First-principles data

Na4SeSO8 [F222, No. 22], N at the O position (NO) (4-fold site), substituted fraction x = 1/16
functional: DFT (r2SCAN)
energy of substitution: 4.80 eV